Simulation summary

* hafnium zirconium aluminum carbide (Hf4ZrAl3C7) (space group P3m1, No. 156): DFT-r2SCAN cell volume per atom 12.2 Å^3/atom